First-principles data

CaNi2Ga2 (No. 129); r²SCAN; product of resistivity and electron mean free path along the least favourable axis: 20.0 ×10⁻¹⁶ Ω m²
Pd7AuP2 (No. 139); r²SCAN; product of resistivity and electron mean free path along the least favourable axis: 15.4 ×10⁻¹⁶ Ω m²
Y2Ni3GaSn4 (No. 115); r²SCAN; product of resistivity and electron mean free path along the least favourable axis: 33.8 ×10⁻¹⁶ Ω m²
LaCeCu2Bi2Sb2 (P4mm); r2SCAN+rVV10; product of resistivity and electron mean free path along the least favourable axis: 60.1 ×10⁻¹⁶ Ω m²
TiVSi (No. 62); r²SCAN; product of resistivity and electron mean free path along the least favourable axis: 24.5 ×10⁻¹⁶ Ω m²
Pt8Ge (No. 139); r²SCAN; product of resistivity and electron mean free path along the least favourable axis: 7.51 ×10⁻¹⁶ Ω m²
W7Mo4Cr (No. 1); r²SCAN; product of resistivity and electron mean free path along the least favourable axis: 13.2 ×10⁻¹⁶ Ω m²
LaHf5 (No. 189); r²SCAN; product of resistivity and electron mean free path along the least favourable axis: 24.0 ×10⁻¹⁶ Ω m²